Simulation summary

Calculations on Au2PtSc (space group I-4m2) with DFT (r2SCAN) yield a free-carrier plasma energy without interband screening of 4.72 eV, a minimum principal-axis bare plasma energy ħω_p,min of 4.36 eV, a lowest plasmon energy of 10.60 eV, an onset of interband transitions of 0.55 eV, an opaque-surface solar absorptance α_sol of 47 % and a T_vis of a 10 nm film of 17 %.
With DFT (r2SCAN), we obtain for Ca5Hg3 (space group I4/mcm) an imaginary part of the interband dielectric function at 0.5 eV of 100, an imaginary part of the interband dielectric function at 0.75 eV of 43, an imaginary part of the interband dielectric function at 1 eV of 31, an imaginary part of the interband dielectric function at 1.25 eV of 21, an imaginary part of the interband dielectric function at 1.5 eV of 14 and an imaginary part of the interband dielectric function at 2 eV of 9.5.